According to DFT (PBEsol), FeB2 (P6/mmm) has a formation energy per atom of -0.12 eV atom⁻¹. According to r2SCAN meta-GGA, Co4N (tetracobalt nitride) (Pm-3m) has a formation energy per atom of 0.04 eV atom⁻¹. According to r2SCAN meta-GGA, Ti2Nb2IrCu (P4/mmm) has a formation energy per atom of -0.28 eV atom⁻¹. According to DFT (PBEsol), SnIr2Cr (Fm-3m) has a formation energy per atom of 0.05 eV atom⁻¹. At the HSE06 hybrid DFT level, Ca2RuAsO6 (C2/m) (remark: doubtful: it includes the strain energy of another functional's geometry) shows a formation energy per atom of -1.99 eV atom⁻¹. According to r²SCAN+rVV10, Ge3Si2C3 (P-6m2) has a formation energy per atom of 1.19 eV atom⁻¹. According to r²SCAN+SOC, Ag5ZrSc4 (P4/mmm) has a formation energy per atom of -0.22 eV atom⁻¹. According to HSE06 hybrid DFT, Pd3Co (Cmmm) (remark: doubtful: it includes the strain energy of another functional's geometry) has a formation energy per atom of -0.26 eV atom⁻¹.